- dissociation of adsorbed SiH$_3$CH$_3$ into adsorbed SiH$_2$CH$_3$ and H on Cl-covered, Si-terminated tetragonal WSi$_2$(112) (8.0 Cl nm⁻²), 1.24 nm² cell: rev-vdW-DF2 (remark: this method missed its lab check on clean surfaces' barriers; the layer has a lower arrangement that the search missed; the surface itself rearranges; counts from the reactant's rearranged layer; the top may be too high, as its layer is in a higher form than the reactant's; may include a further rebuilding of the surface; it binds differently on the clean surface) E$_{TS}$(covered) − E$_{TS}$(clean), both relative to the gas phase 1.53 eV
- second transition state in the aqueous oxidation of the Si-Si bond of SiF3-SiF3 (a cluster model of silicon) by peracetic acid, 3 further explicit waters, etchant at 1 mol/L, multistep oxidation; at this point: Si-O forms: ωB97M-V/SMD//B3LYP-D4 Si–Si(leaving group) Wiberg bond index 0.81, central Si atomic charge (IAO) 1.58 e, intrinsic atomic orbital (IAO) charge of the departing silicon 1.61 e